Calculated properties

1. MgGeN₂ (space group I4̄2d): PET-OMAD-S (machine-learned potential) C44 130.1 GPa, isotropic Poisson ratio (VRH) 0.283, longitudinal wave velocity of the polycrystalline aggregate 7.585 km s⁻¹, polycrystalline transverse sound velocity 4.172 km s⁻¹, Debye temperature derived from elastic moduli 608.4 K